## MgYPt4Al2, (11-20) thin film, roughly 9 angstroms thick, using the ordered phase's crystallographic axes
PBEsol results
work function: 4.4 eV